formula & symmetry & case & theory & remark & result \\
\hline
UB$_{2}$O$_{6}$ & C2/c, monoclinic & valence-band holes & r2SCAN with spin–orbit coupling & The holes are so heavy that they may hop rather than move in bands, which the calculation assumes & absolute Seebeck coefficient S(T = 300 K) at doping level N = 1e+18 cm⁻³ 693 μV K⁻¹; absolute Seebeck coefficient S(T = 300 K) at doping level N = 1e+19 cm⁻³ 495 μV K⁻¹; absolute Seebeck coefficient S(T = 300 K) at doping level N = 1e+20 cm⁻³ 300 μV K⁻¹; absolute Seebeck coefficient S(T = 300 K) at doping level N = 1e+21 cm⁻³ 130 μV K⁻¹ \\
Sr$_{3}$TeS$_{2}$ & P$\bar{3}$m1, trigonal & conduction-band electrons & r2SCAN with spin–orbit coupling & - & absolute Seebeck coefficient S(T = 300 K) at doping level N = 1e+18 cm⁻³ -494 μV K⁻¹; absolute Seebeck coefficient S(T = 300 K) at doping level N = 1e+19 cm⁻³ -298 μV K⁻¹; absolute Seebeck coefficient S(T = 300 K) at doping level N = 1e+20 cm⁻³ -123 μV K⁻¹; absolute Seebeck coefficient S(T = 300 K) at doping level N = 1e+21 cm⁻³ -31 μV K⁻¹ \\
RbAuTe & Pmma, orthorhombic & valence-band holes & HSE06 with spin–orbit coupling & - & absolute Seebeck coefficient S(T = 300 K) at doping level N = 1e+18 cm⁻³ 517 μV K⁻¹; absolute Seebeck coefficient S(T = 300 K) at doping level N = 1e+19 cm⁻³ 324 μV K⁻¹; absolute Seebeck coefficient S(T = 300 K) at doping level N = 1e+20 cm⁻³ 155 μV K⁻¹; absolute Seebeck coefficient S(T = 300 K) at doping level N = 1e+21 cm⁻³ 29 μV K⁻¹ \\
MgZn$_{3}$Se$_{4}$ & P$\bar{4}$3m, cubic & conduction-band electrons & r2SCAN with spin–orbit coupling & - & absolute Seebeck coefficient S(T = 300 K) at doping level N = 1e+18 cm⁻³ -252 μV K⁻¹; absolute Seebeck coefficient S(T = 300 K) at doping level N = 1e+19 cm⁻³ -93 μV K⁻¹; absolute Seebeck coefficient S(T = 300 K) at doping level N = 1e+20 cm⁻³ -24 μV K⁻¹ \\
α-AgAlO$_{2}$ & - & conduction-band electrons & r2SCAN with spin–orbit coupling & - & absolute Seebeck coefficient S(T = 300 K) at doping level N = 1e+18 cm⁻³ -439 μV K⁻¹; absolute Seebeck coefficient S(T = 300 K) at doping level N = 1e+19 cm⁻³ -246 μV K⁻¹; absolute Seebeck coefficient S(T = 300 K) at doping level N = 1e+20 cm⁻³ -90 μV K⁻¹; absolute Seebeck coefficient S(T = 300 K) at doping level N = 1e+21 cm⁻³ -25 μV K⁻¹ \\
RbErO2 & R-3m & holes & r2SCAN with spin–orbit coupling & - & absolute Seebeck coefficient S(T = 300 K) at doping level N = 1e+18 cm⁻³ 722 μV K⁻¹; absolute Seebeck coefficient S(T = 300 K) at doping level N = 1e+19 cm⁻³ 525 μV K⁻¹; absolute Seebeck coefficient S(T = 300 K) at doping level N = 1e+20 cm⁻³ 337 μV K⁻¹; absolute Seebeck coefficient S(T = 300 K) at doping level N = 1e+21 cm⁻³ 173 μV K⁻¹ \\
Be$_{2}$Sn$_{2}$As$_{3}$P & C2, monoclinic & valence-band holes & HSE06 with spin–orbit coupling & - & absolute Seebeck coefficient S(T = 300 K) at doping level N = 1e+18 cm⁻³ 364 μV K⁻¹; absolute Seebeck coefficient S(T = 300 K) at doping level N = 1e+19 cm⁻³ 196 μV K⁻¹; absolute Seebeck coefficient S(T = 300 K) at doping level N = 1e+20 cm⁻³ 95 μV K⁻¹; absolute Seebeck coefficient S(T = 300 K) at doping level N = 1e+21 cm⁻³ 33 μV K⁻¹ \\
tetragonal barium tin tetrafluoride & P4/nmm, no. 129 & valence-band holes & HSE06 with spin–orbit coupling & - & absolute Seebeck coefficient S(T = 300 K) at doping level N = 1e+18 cm⁻³ 732 μV K⁻¹; absolute Seebeck coefficient S(T = 300 K) at doping level N = 1e+19 cm⁻³ 533 μV K⁻¹; absolute Seebeck coefficient S(T = 300 K) at doping level N = 1e+20 cm⁻³ 335 μV K⁻¹; absolute Seebeck coefficient S(T = 300 K) at doping level N = 1e+21 cm⁻³ 144 μV K⁻¹ \\
LiNbO2 & R3m & holes & r2SCAN with spin–orbit coupling & - & absolute Seebeck coefficient S(T = 300 K) at doping level N = 1e+18 cm⁻³ 457 μV K⁻¹; absolute Seebeck coefficient S(T = 300 K) at doping level N = 1e+19 cm⁻³ 263 μV K⁻¹; absolute Seebeck coefficient S(T = 300 K) at doping level N = 1e+20 cm⁻³ 99 μV K⁻¹; absolute Seebeck coefficient S(T = 300 K) at doping level N = 1e+21 cm⁻³ 27 μV K⁻¹ \\
Pt3In7 & Im-3m & electrons & r2SCAN with spin–orbit coupling & The undoped crystal's own electrons and holes change the coefficient by 10 μV/K or more up to 10²¹ per cm³ at 300 K, up to 10²¹ at 600 K and up to 10²¹ at 900 K, and the second set's often at heavier doping and lower temperature too. Those values, of which some even have their sign reversed, hang on the overlap, and on giving electrons and holes the same relaxation time. HSE06 gives these bands no gap & absolute Seebeck coefficient S(T = 300 K) at doping level N = 1e+18 cm⁻³ 0 μV K⁻¹; absolute Seebeck coefficient S(T = 300 K) at doping level N = 1e+19 cm⁻³ 0 μV K⁻¹; absolute Seebeck coefficient S(T = 300 K) at doping level N = 1e+20 cm⁻³ -1 μV K⁻¹; absolute Seebeck coefficient S(T = 300 K) at doping level N = 1e+21 cm⁻³ 1 μV K⁻¹ \\
Sr$_{2}$Bi$_{2}$O$_{5}$ & Pnma, orthorhombic & conduction-band electrons & HSE06 with spin–orbit coupling & - & absolute Seebeck coefficient S(T = 300 K) at doping level N = 1e+18 cm⁻³ -586 μV K⁻¹; absolute Seebeck coefficient S(T = 300 K) at doping level N = 1e+19 cm⁻³ -390 μV K⁻¹; absolute Seebeck coefficient S(T = 300 K) at doping level N = 1e+20 cm⁻³ -204 μV K⁻¹; absolute Seebeck coefficient S(T = 300 K) at doping level N = 1e+21 cm⁻³ -54 μV K⁻¹ \\
Ca$_{2}$Ti$_{2}$SnO$_{8}$ & C2/m, monoclinic & valence-band holes & r2SCAN with spin–orbit coupling & - & absolute Seebeck coefficient S(T = 300 K) at doping level N = 1e+18 cm⁻³ 768 μV K⁻¹; absolute Seebeck coefficient S(T = 300 K) at doping level N = 1e+19 cm⁻³ 570 μV K⁻¹; absolute Seebeck coefficient S(T = 300 K) at doping level N = 1e+20 cm⁻³ 372 μV K⁻¹; absolute Seebeck coefficient S(T = 300 K) at doping level N = 1e+21 cm⁻³ 184 μV K⁻¹ \\
Ga2SbP & I-42d & electrons & HSE06 with spin–orbit coupling & - & absolute Seebeck coefficient S(T = 300 K) at doping level N = 1e+18 cm⁻³ -491 μV K⁻¹; absolute Seebeck coefficient S(T = 300 K) at doping level N = 1e+19 cm⁻³ -298 μV K⁻¹; absolute Seebeck coefficient S(T = 300 K) at doping level N = 1e+20 cm⁻³ -131 μV K⁻¹; absolute Seebeck coefficient S(T = 300 K) at doping level N = 1e+21 cm⁻³ -46 μV K⁻¹ \\
LuBiO$_{3}$ & C2/c, monoclinic & valence-band holes & r2SCAN with spin–orbit coupling & The holes are so heavy that they may hop rather than move in bands, which the calculation assumes & absolute Seebeck coefficient S(T = 300 K) at doping level N = 1e+18 cm⁻³ 788 μV K⁻¹; absolute Seebeck coefficient S(T = 300 K) at doping level N = 1e+19 cm⁻³ 589 μV K⁻¹; absolute Seebeck coefficient S(T = 300 K) at doping level N = 1e+20 cm⁻³ 391 μV K⁻¹; absolute Seebeck coefficient S(T = 300 K) at doping level N = 1e+21 cm⁻³ 191 μV K⁻¹ \\
β-NaFeO2-type MgSiN$_{2}$ & - & valence-band holes & r2SCAN with spin–orbit coupling & - & absolute Seebeck coefficient S(T = 300 K) at doping level N = 1e+18 cm⁻³ 643 μV K⁻¹; absolute Seebeck coefficient S(T = 300 K) at doping level N = 1e+19 cm⁻³ 446 μV K⁻¹; absolute Seebeck coefficient S(T = 300 K) at doping level N = 1e+20 cm⁻³ 253 μV K⁻¹; absolute Seebeck coefficient S(T = 300 K) at doping level N = 1e+21 cm⁻³ 99 μV K⁻¹ \\
Ag$_{2}$GaBO$_{4}$ & I$\bar{4}$, tetragonal & conduction-band electrons & HSE06 with spin–orbit coupling & - & absolute Seebeck coefficient S(T = 300 K) at doping level N = 1e+18 cm⁻³ -356 μV K⁻¹; absolute Seebeck coefficient S(T = 300 K) at doping level N = 1e+19 cm⁻³ -171 μV K⁻¹; absolute Seebeck coefficient S(T = 300 K) at doping level N = 1e+20 cm⁻³ -49 μV K⁻¹ \\